Calculated properties

1. cubic SiC (3C, F-43m) with 6.25% of the silicon atoms replaced by aluminum (3.0×10²¹ cm⁻³), neutral dopants in a periodic supercell, undoped r2SCAN lattice parameters, without SOC: r²SCAN (remark: not checked against measurements) energy shift of the top of the valence band on doping, with the cores of the host atoms lined up 0.136 eV, band-unfolding weight of the VBM state 93 %, projection of the VBM state onto Al 3.1 %, ΔEC on doping (host-core aligned) 0.136 eV, unfolded spectral weight of the conduction band minimum 99 %, Al share of the CB edge 3.3 %